Within PBE, HfZrSiGe (Pmm2) (in the HfTiSiGe lattice) is found to have an average nearest-neighbor distance ⟨dNN⟩ of 2.673 Å and an avg. NN distance at the Zr site (12 neighbors) of 2.925 Å.
alpha-boron (R-3m) (under uniaxial strain of +1.5% in the [1-100] direction, other dimensions fixed) was studied in r2SCAN, where its average nearest-neighbor distance ⟨dNN⟩ equals 1.724 Å, its d_min(B–first shell) equals 1.670 Å and its maximum first-shell bond length around boron equals 2.056 Å.
2H-tungsten ditelluride (P6_3/mmc) was studied in rev-vdW-DF2, where its average nearest-neighbor distance ⟨dNN⟩ equals 2.738 Å, its lattice constant a equals 3.546 Å and its avg. NN distance at the Te site (3 neighbors) equals 2.738 Å.
Cs4SnGeBr12 (R-3m) (strained +2.25% in shear between [1-100] and [0001]) was studied in PBEsol, where its average nearest-neighbor distance ⟨dNN⟩ equals 2.826 Å, its d_min(Ge–first shell) equals 2.492 Å and its maximum first-shell bond length around germanium equals 2.498 Å.
Within PBE, Ba3NSb (Pm-3m) (in the Sr3NSb lattice) is found to have an average nearest-neighbor distance ⟨dNN⟩ of 2.823 Å and an avg. NN distance at the Ba site (2 neighbors) of 2.607 Å.
A two-dimensional structure of MoSSe was studied in PBE, where its average nearest-neighbor distance ⟨dNN⟩ equals 2.459 Å, its thickness excluding van der Waals radii equals 3.233 Å, its lattice constant a equals 3.250 Å and its avg. NN distance at the Mo site (6 neighbors) equals 2.478 Å.
Within PBEsol, a two-dimensional structure of Hf3S2Se2Te2 (in-plane εxx = εyy = -0.5%) is found to have an average nearest-neighbor distance ⟨dNN⟩ of 2.608 Å, a thickness excluding van der Waals radii of 3.880 Å, a d_min(Te–first shell) of 2.862 Å and a maximum first-shell bond length around tellurium of 2.884 Å.
Within PBE, Ir2PtCuAl4 (Pm) (under uniaxial strain of +2% in the [100] direction, other dimensions fixed) is found to have an average nearest-neighbor distance ⟨dNN⟩ of 2.593 Å, a d_min(Cu–first shell) of 2.643 Å and a maximum first-shell bond length around copper of 2.897 Å.
Within PBE, KMgBi (P4/nmm) (strained +2.25% in shear between [100] and [001]) is found to have an average nearest-neighbor distance ⟨dNN⟩ of 3.233 Å, a d_min(Bi–first shell) of 3.013 Å and a maximum first-shell bond length around bismuth of 3.027 Å.
NbTi3Si4 (Pmmm) ((100) plane strained biaxially by +1.5%, remaining dimensions unchanged) was studied in PBE, where its average nearest-neighbor distance ⟨dNN⟩ equals 2.623 Å, its d_min(Si–first shell) equals 2.606 Å and its maximum first-shell bond length around silicon equals 2.971 Å.
Within r2SCAN, RbNb4O5F (P4/mmm) (in the KNb4O5F lattice) is found to have an average nearest-neighbor distance ⟨dNN⟩ of 2.172 Å and an avg. NN distance at the Rb site (12 neighbors) of 2.951 Å.
Fe4Co3Pt (Cmmm) (under uniaxial strain of +2% in the [010] direction, other dimensions fixed) was studied in PBEsol, where its average nearest-neighbor distance ⟨dNN⟩ equals 2.452 Å, its d_min(Fe–first shell) equals 2.387 Å and its maximum first-shell bond length around iron equals 2.892 Å.
Within PBEsol, titanium aluminum carbide 312 MAX phase ((0001) plane strained biaxially by +1.5%, remaining dimensions unchanged) is found to have an average nearest-neighbor distance ⟨dNN⟩ of 2.235 Å, a d_min(C–first shell) of 2.076 Å and a maximum first-shell bond length around carbon of 2.199 Å.
Ga2AlP3 (C222) ((010) plane strained biaxially by +3%, remaining dimensions unchanged) was studied in PBE, where its average nearest-neighbor distance ⟨dNN⟩ equals 2.428 Å, its d_min(Al–first shell) equals 2.425 Å and its maximum first-shell bond length around aluminum equals 2.426 Å.
Within PBE+D3(BJ), 1T-HfSe2 (P-3m1) (-3% biaxial strain in the (0001) plane, other dimensions held) is found to have an average nearest-neighbor distance ⟨dNN⟩ of 2.646 Å, a d_min(Se–first shell) of 2.646 Å and a maximum first-shell bond length around selenium of 2.646 Å.
Hg3S2Se (P3m1) (in the Cd3S2Se lattice) was studied in PBE, where its average nearest-neighbor distance ⟨dNN⟩ equals 2.585 Å and its avg. NN distance at the Hg site (4 neighbors) equals 2.608 Å.
GeSi3C4 (P3m1) ((0001) plane strained biaxially by -1.5%, remaining dimensions unchanged) was studied in PBEsol, where its average nearest-neighbor distance ⟨dNN⟩ equals 1.879 Å, its d_min(Ge–first shell) equals 1.910 Å and its maximum first-shell bond length around germanium equals 1.979 Å.
cobalt aluminate spinel was studied in PBEsol (remark: not the ground state; doubtful), where its average nearest-neighbor distance ⟨dNN⟩ equals 1.922 Å and its lattice constant a equals 8.095 Å. Experimentally, it has a = 8.105 Å (spinel).
Within PBEsol, AlGa3O6 (R3) (in the Sc3AlO6 lattice) is found to have an average nearest-neighbor distance ⟨dNN⟩ of 1.997 Å and an avg. NN distance at the Ga site (6 neighbors) of 2.090 Å.
Within r2SCAN, Rb2Pt3S4 (Fmmm) (in the Rb2Ni3S4 lattice) is found to have an average nearest-neighbor distance ⟨dNN⟩ of 2.561 Å and an avg. NN distance at the Pt site (4 neighbors) of 2.339 Å.
Within r2SCAN, TaRu2Al (P4/mmm) (+0.75% shear strain between [100] and [001]) is found to have an average nearest-neighbor distance ⟨dNN⟩ of 2.652 Å, a d_min(Ta–first shell) of 2.675 Å and a maximum first-shell bond length around tantalum of 2.687 Å.
Cu2ZnSnS4 (I-4) (+1.6% uniaxial strain along [001], other dimensions held) was studied in PBE, where its average nearest-neighbor distance ⟨dNN⟩ equals 2.357 Å, its d_min(Zn–first shell) equals 2.381 Å and its maximum first-shell bond length around zinc equals 2.381 Å.
Within r2SCAN, MoN (P63/mmc) (+2.4% uniaxial strain along [0001], other dimensions held) is found to have an average nearest-neighbor distance ⟨dNN⟩ of 2.178 Å, a d_min(N–first shell) of 2.155 Å and a maximum first-shell bond length around nitrogen of 2.246 Å.
MnPbO3 (R3m) (on the lattice of MnSnO3) was studied in PBEsol, where its average nearest-neighbor distance ⟨dNN⟩ equals 1.947 Å and its avg. NN distance at the Pb site (6 neighbors) equals 2.612 Å.
Within PBEsol, wurtzite AlAs (P63mc) (remark: doubtful) is found to have an average nearest-neighbor distance ⟨dNN⟩ of 2.458 Å.
LaAgOSe (P3m1) (on the lattice of LaAgOTe) was studied in PBE, where its average nearest-neighbor distance ⟨dNN⟩ equals 2.523 Å and its avg. NN distance at the Se site (3 neighbors) equals 2.562 Å.
Within PBEsol, zirconium nitride fluoride (ZrNF) (F-43m) (under uniaxial strain of +1% in the [001] direction, other dimensions fixed) is found to have an average nearest-neighbor distance ⟨dNN⟩ of 2.239 Å, a d_min(F–first shell) of 2.239 Å and a maximum first-shell bond length around fluorine of 2.239 Å.
SnSi2 (P3m1) (in the GeSi2 lattice) was studied in PBE, where its average nearest-neighbor distance ⟨dNN⟩ equals 2.362 Å and its avg. NN distance at the Sn site (4 neighbors) equals 2.554 Å.
Within PBEsol, a two-dimensional structure of SnGeSb4S8 is found to have an average nearest-neighbor distance ⟨dNN⟩ of 2.661 Å, a thickness excluding van der Waals radii of 9.671 Å, a lattice constant a of 3.866 Å, a lattice constant b of 6.741 Å and a mean first-shell distance at the S site of 2.762 Å.
Within PBEsol, Ba2ZrTiSe6 (P-3m1) (on the lattice of Ba2ZrTiS6) is found to have an average nearest-neighbor distance ⟨dNN⟩ of 2.697 Å and an avg. NN distance at the Se site (2 neighbors) of 2.564 Å.
ZrTiV4Si12 (P2) (strained +2.25% in shear between [100] and [010]) was studied in r2SCAN, where its average nearest-neighbor distance ⟨dNN⟩ equals 2.492 Å, its d_min(V–first shell) equals 2.462 Å and its maximum first-shell bond length around vanadium equals 2.771 Å.
SnIn (C2/m) (in the AgIn lattice) was studied in PBEsol, where its average nearest-neighbor distance ⟨dNN⟩ equals 2.851 Å and its avg. NN distance at the Sn site (12 neighbors) equals 3.079 Å.